Compound	Case	Method	Remark	Result
a-SiO2 functionalized with OH at 4.1 groups/nm²	C atom (in C2H5S; bonded to 3 H and C) of the adsorbed product of the step OH* + EtSH → SEt* + H2O, surface concentration Γ = 0.69 nm⁻²	HSE06 ΔSCF on r2SCAN+rVV10 geometries	its lab check passed, but had no case like this; one small patch, and a learned potential made the glass; the surface is metastable, as it has a lower form; the product may have lower forms	C 1s core-electron binding energy (CEBE) from the adsorbate-free substrate's vacuum level on a scale anchored to one measured line 290.42 eV
amorphous InGaZnO4 (cooled at 270 K/ps)	metal with a share of the trapped electrons at an O vacancy (charge 0)	LAK ΔSCF on r2SCAN geometries	not checked against measurements; a learned potential made the glass; some sites aren't minima in HSE06; some sites include a lasting rearrangement of the glass	In 3d binding energy minus its mean value in the defect-free film (averaged over 28 In sites) -0.23 eV; In 3d XPS binding-energy shift from the element's average in the defect-free film (lowest of 28 sites occupied by In) -0.79 eV; shift in In 3d core-electron binding energy (ΔCEBE) from the In average of the film without defects, maximum of 28 indium sites 0.30 eV; In 3d XPS BE shift variability between sites where the probed atom is In (1 SD, n = 28) 0.26 eV; average In 3d binding energy shift of the 5 In atoms coordinated by 3 O, with respect to the In average in the defect-free film -0.09 eV; average In 3d binding energy shift of the 16 In atoms coordinated by 4 O, with respect to the In average in the defect-free film -0.30 eV